Simulation summary

NiZn on top of Ge(001) | r²SCAN with HSE06 band edges (remark: this method failed its lab check) | Schottky barrier height for electrons: 0.59 eV | Schottky barrier height for holes: 0.07 eV
SrSn(111) [Cmcm]/BaSrTi2O6(100) [I4mm] [perovskite (110)] | r²SCAN+rVV10 with HSE06 band edges (remark: this method failed a lab check: a barrier's change between two metals on one substrate) | Schottky barrier height for electrons: 0.07 eV | Schottky barrier height for holes: 3.23 eV
amorphous SiO2/largely crystalline HfO2 with a mixed oxide layer of 75% Mg and 25% Ba | r²SCAN (remark: a learned potential made the glass) | Vth shift: -0.705 V | increase in total thickness (Δd): 1.867 Å | relative energy per cation (crystalline oxide = 0): -0.422 eV
P3121 GeO2(10-10) on I4122 CdAs2(110) | r²SCAN+rVV10 with HSE06 band edges | ΔEv (GeO2 relative to CdAs2): -2.84 eV | ΔEc (GeO2 relative to CdAs2): 1.68 eV